rhombohedral Au1 Cu5 Sn6 (R-3), (11-20) facet, 3.6 Å film by DFT (PBEsol) -> work function 4.4 eV
orthorhombic Se4 Sn1 Ta2 (Imm2), (100) facet, 5.1 Å film by DFT (PBEsol) -> work function 4.6 eV
Cr2Rh5 (C2/c), (001) surface, 16.9 Å film by r2SCAN meta-GGA (remark: doubtful) -> work function 4.3 eV
orthorhombic Re1 Se4 W1 (Pmmn), atomically thin sheet, 3 layers by rVV10 -> work function 4.4 eV
rhombohedral Co1 Mo2 Ni1 Si2 (R3m), (11-20) facet, 5.8 Å film by HSE06 hybrid DFT -> work function 4.5 eV
tetragonal Ge1 La1 Ni2 Sb1 (P4/nmm), (110) facet, 6.4 Å film by HSE06 hybrid DFT -> work function 3.9 eV
orthorhombic La1 S1 Te2 (Cmcm), atomically thin sheet, 2 layers by HSE06+D3(BJ) (remark: doubtful) -> work function 4.9 eV
orthorhombic Co1 Ta1 Te5 (Cmcm), atomically thin sheet, 2 layers by HSE06 hybrid DFT -> work function 5.2 eV
monoclinic Ge3 Mo2 Si1 (Cm), (010) facet, 4.9 Å film by DFT-LDA -> work function 4.9 eV
RuRhPt2Al4 (P4mm), (110) surface, 6.5 Å film by HSE06 hybrid DFT -> work function 4.8 eV
monoclinic Ca2 Pd3 Sb2 (C2/m), (100) facet, 5.0 Å film by DFT (PBEsol) -> work function 3.7 eV
tetragonal Au1 Ru2 Sc3 (P4/mmm), (101) facet, 12.3 Å film by r2SCAN meta-GGA -> work function 3.3 eV
HfZrBi (I4mm), (110) surface, 13.2 Å film by optB86b-vdW -> work function 4.0 eV
hexagonal Ag1 In1 Sr1 (P-62m), (10-10) facet, 20.2 Å film by EV93 -> work function 2.3 eV
YZr2N3 (P-3m1), (11-20) surface, 9.8 Å film by HSE06 hybrid DFT -> work function 2.8 eV
orthorhombic Ir3 W1 (Pmmn), (001) facet, 9.6 Å film by BEEF-vdW -> work function 5.5 eV